DFT results

| formula | space group | system | functional | remark | ΔE_sub [eV] |
|---|---|---|---|---|---|
| weissbergite (TlSbS2) | P-1 | Te substituting for S (site 4 of 4), 1 in 16 | DFT-PBEsol | - | 0.52 |
| TiHfCN | Pmm2 | Sn substituting for Ti (next to 2 C and 4 N), 1 in 8 | DFT (r2SCAN) | - | 5.90 |
| Ge2As2Te5 | P-3m1 | beryllium at the arsenic position, 1 in 8 | hybrid DFT (HSE06) | doubtful: it includes the strain energy of another functional's geometry | -0.22 |
| AuAlS2 | Ibam | mercury at the aluminum position, 1 in 8 | PET-OMat-S+D3(BJ) (machine-learned potential) | - | 2.98 |
| Sc4Rh7Ge6 | Im-3m | Si substituting for Ge, 1 in 12 | PET-OMat-S (machine-learned potential) | - | -0.41 |
| YInGeS4 | P21 | zirconium at the yttrium position, 1 in 4 | DFT-PBEsol | - | 1.84 |
| In2Ga2PAs3 | Pm | silicon at the arsenic position (site 6 of 6), 1 in 12 | DFT (r2SCAN) | doubtful | 1.60 |
| La2Hf3O9 | I23 | In substituting for Hf, 1 in 6 | DFT (r2SCAN) | doubtful | 7.96 |
| CdZn3S2Te2 | P3m1 | selenium at the tellurium position (site 1 of 2), 1 in 8 | r²SCAN+D4 | - | -0.63 |
| RbScTl2Cl6 | R3 | nickel at the thallium position (site 1 of 2), 1 in 6 | DFT-PBEsol | - | 2.53 |
| CaRhSi | P4/nmm | nickel at the silicon position, 1 in 8 | DFT (LDA) | doubtful: it includes the strain energy of another functional's geometry | 2.33 |
| PtAs | P-3m1 | copper at the platinum position, 1 in 18 | DFT (r2SCAN) | - | 1.21 |
| ZnTe (zinc telluride) | F-43m | beryllium at the zinc position, 1 in 16 | r²SCAN+D3(BJ) | - | 0.27 |
| YPt5Pd2 | Pbam | lithium at the palladium position, 1 in 8 | hybrid DFT (HSE06) | - | -0.98 |
| Cd2In3AlO8 | R-3m | tin at the indium position, 1 in 6 | vdW-DF2 | doubtful: it includes the strain energy of another functional's geometry | 0.34 |
| Ta5AlSi2 | Fmmm | In substituting for Al, 1 in 4 | MACE-MPA-0 (machine-learned potential) | - | 1.72 |
| Sc2NbSi2 | P4/mbm | hafnium at the niobium position, 1 in 6 | DFT (LDA) | doubtful: it includes the strain energy of another functional's geometry | -0.08 |
| In4P3As | P3m1 | silicon at the arsenic position (site 1 of 2), 1 in 6 | PBEsol+D3(BJ) | doubtful: it includes the strain energy of another functional's geometry | 1.45 |
| CuNiIrS4 | Imma | aluminum at the iridium position, 1 in 4 | DFT-PBEsol | - | -1.68 |
| YVO4 (yttrium vanadate) | C2/c | sodium at the yttrium position, 1 in 4 | DFT (r2SCAN) | - | 10.15 |
| Pd2Al | Pnma | iron at the palladium position (site 2 of 2), 1 in 16 | vdW-DF2 | doubtful: it includes the strain energy of another functional's geometry | 1.23 |
| Pb7SSe2Te4 | P1 | As substituting for Te (site 4 of 4), 1 in 8 | MACE-MPA-0 (machine-learned potential) | - | 1.15 |
| SrIn2SnO6 | R3 | barium at the strontium position, 1 in 4 | optB88-vdW | doubtful: it includes the strain energy of another functional's geometry | 0.58 |
| Nb2Zn3Ga | R-3m | scandium at the niobium position, 1 in 8 | PET-OMat-S (machine-learned potential) | - | -0.21 |